## AsSbTe3 in #166, random-alloy phase
r²SCAN+rVV10 results
alloy mixing energy E_mix: 8.4 meV atom⁻¹
regular-solution interaction parameter: 0.084 eV per shared site
crystallographic density D_x: 6.23 g cm⁻³
(V − V_Vegard)/V_Vegard: 1.1 %

## ordered Sr3BiAs0.5P0.5(0 1 0) surface in #14, 2 Sr termination above Bi, from the bulk band edges
HSE06 results
ionisation energy: 2.65 eV

## SrAs2O6(10-10) surface in #162, half a plane of SrO2 termination above As, from the bulk band edges
HSE06 results
EA: 2.29 eV

## shandite-type Co3InSnS2
r2SCAN results
E_above_hull: 34 meV atom⁻¹
cohesion energy: 4.01 eV per atom
crystallographic density D_x: 7.32 g cm⁻³
formation enthalpy with spin-orbit coupling: -0.328 eV per atom

## kesterite Ag2ZnSiSe4(1 1 0) surface, half a plane of AgZn termination above Se, from the bulk band edges
r2SCAN results
EA: 4.35 eV

## Ba2TiSi2O8 in #100, native oxygen interstitial (O_{i})
r²SCAN with HSE06 band edges results
(2+/0) CTL above the VBM: 1.60 eV
(2+/0) CTL below the CBM: 4.25 eV
(0/2-) CTL above the VBM: 3.39 eV
(0/2-) CTL below the CBM: 2.46 eV

## HfCoGa(11-20) surface in #189, half a plane of Ga termination above 2 Hf and, on the other side, half a plane of Ga termination above 2 Ga
r2SCAN results
average surface energy: 2.23 J m⁻²
azimuthally averaged mean surface stress (tensile > 0): 1.6 N/m

## SrCaCrF7 in Pnma, (100) surface, ending in F over CaF4, from the bulk band edges
HSE06 results
EA: 2.63 eV

## aluminum arsenide, tellurium–tellurium defect pair (Te_{As}–Te_{As})
HSE06 results
remark: the host may rearrange around Te_As–Te_As(0)
(2+/0) CTL above the VBM: 1.91 eV
(2+/0) CTL below the CBM: 0.18 eV

## fluorite calcium fluoride, fluorine-site vacancy (V_{F})
PBE0 results
(+/0) CTL above the VBM: 8.06 eV
(0/-) CTL above the VBM: 8.96 eV

## Cu2ZnGeSe2S2 in #31, antimony atom occupying a germanium lattice site (Sb_{Ge})
r²SCAN with HSE06 band edges results
number of unpaired electrons (q = +1): 0.00
number of unpaired electrons (q = 0): 1
number of unpaired electrons (q = -1): 0.00

## La6P3SeS2 in C2/m, (001) surface, ending in half a plane of P over La and S
r²SCAN+rVV10 results
outward relaxation of surface P atoms relative to the slab center: -0.10 Å

## La2Pd2Bi(1 0 0) surface in #127, La termination above Pd
r²SCAN+rVV10 results
outward relaxation of surface La atoms relative to the slab center: -0.28 Å

## low quartz (silicon dioxide), oxygen–sulfur defect pair (O_{i}–S_{O})
r2SCAN results
remark: S_O–O_i(+2) has rearranged away from the named sites; the host may rearrange around S_O–O_i(+2)
(2+/+) CTL above the VBM: -0.04 eV

## CrB-type niobium monoboride(1 1 0) surface, Nb termination above B
r2SCAN results
work function φ: 3.12 eV
experiment: NbB (Cmcm): work function = 3.61 eV (298 K)

## pseudowollastonite-type strontium metasilicate, phosphorus atom occupying a silicon lattice site (P_{Si}), Wyck. 4e, frac. coords 0 0.83 0.25, defect's lowest-energy growth limit
r²SCAN with HSE06 band edges results
formation energy ΔE_f with the Fermi level at the center of the bandgap: 0.17 eV

## Rb2Pb4O7 in P-1, (01-1) surface, ending in 2 Rb over O
r2SCAN results
offset of occupied surface levels above the VB edge: 0.27 eV
tensile surface stress τ averaged over in-plane directions: 0.3 N/m

## NaAu2 in Fd-3m, (100) surface, ending in half a plane of Au over Na
r2SCAN results
tensile surface stress τ averaged over in-plane directions: 0.6 N/m

## Sr2Ca2P2O in I4/mmm, (001) surface, ending in Sr over P, from the bulk band edges
r2SCAN results
EA: 1.53 eV

## SrGa2.5Al1.5O7 in #15, random-alloy phase
HSE06 results
calculated VBM–CBM gap: 4.75 eV

## AuP10(1 0 0) surface in #2, 2 P termination above 2 P and AuP, from the bulk band edges
HSE06 results
EA: 3.66 eV

## cation-ordered orthorhombic zinc titanium nitride(0 1 0) surface, ZnTiN2 termination above ZnTiN2, pattern: 1 of 2 that end so, from the bulk band edges
r2SCAN results
EA: 2.14 eV

## tetragonal zircon bismuth orthovanadate, iron atom occupying a vanadium lattice site (Fe_{V})
r²SCAN with HSE06 band edges results
remark: further charges may be stable
(2+/+) CTL above the VBM: 0.19 eV
(2+/+) CTL below the CBM: 3.55 eV
(+/2-) CTL above the VBM: 1.38 eV
(+/2-) CTL below the CBM: 2.36 eV

## SrIr2P2(10-11) surface in #154, half a plane of Ir termination above P, Ir and P, from the bulk band edges
HSE06 results
EA: 3.68 eV